First-principles data

We ran HSE06 on trigonal Ac3Cu2MnO9 (P-3m1, trigonal) and found that its calculated band gap is 1.03 eV.